Computed values

Calculations on BaPbSi2O6 [#4] with r²SCAN+rVV10 yield a ΔHf of -2.83 eV per atom.